At the r2SCAN meta-GGA level, Zr solute at the Σ9(221)[1-10] STGB in bcc Mo (substituting for Mo 3.8 Å from the boundary plane, one solute atom per 0.89 nm²) (remark: this method missed its lab check) shows a solute segregation energy, referenced to a substitutional site in bulk Mo (negative values favour segregation) of -0.07 eV.